NaLaCo₆O₈ in #200 by PBE+U => maximum local spin moment 2.620 Bohr magnetons
TiWO₅ in #107 by DFT-LDA (remark: doubtful) => average distance from each atom to its closest neighbor 1.840 Å
Ni2In-type Co₂Ge by GGA-PBE => D(E) averaged from about 0.2 eV below to about 0.2 eV above E_F 1.110 states/eV per atom
Rb₃NaMg₄F₁₂ in #229, ε_biax = +1.5% in the (111) plane by PET-OMat-S (machine-learned potential) => cell volume per atom 13.9 Å^3/atom
Fe₃Ni₂Co₃Ga₂ in #99 by MACE-MPA-0 (machine-learned potential) (remark: without LO-TO splitting) => maximum zone-center phonon frequency (no LO-TO splitting) 245 cm^-1
ScPt₂In₃ in #160 by PET-OMat-S (machine-learned potential) => single-crystal elastic constant C44 20.54 GPa, Poisson's ratio (Voigt–Reuss–Hill average) 0.379, polycrystalline P-wave velocity 3.543 km s⁻¹, polycrystalline transverse sound velocity 1.566 km s⁻¹, Debye characteristic temperature from elastic data 186.4 K
SnSi2O6 in C2, +2% uniaxial strain along [001] by rSCAN => computed E_g (direct) 4.176 eV
cubic BaZrO₃ in #221, -0.8% [111] uniaxial strain by DFT-LDA (remark: doubtful) => static dielectric constant 54.4 [measured: unstrained BaZrO3 (perovskite, Pm-3m): static permittivity = 43 (298 K)]
La₂PdNiGa₄ in #38, -0.5% [010] uniaxial strain by revPBE => cell volume per atom 21.5 Å^3/atom
GeTiO₃ in #99 by r2SCAN+SOC => cell volume per atom 12.6 Å^3/atom
SnGe in #186 by WC => formation energy per atom 0.04 eV/atom
Ba3SnTi2O9 in P4/mmm by MACE-MPA-0 (machine-learned potential) => formation energy per atom -2.91 eV/atom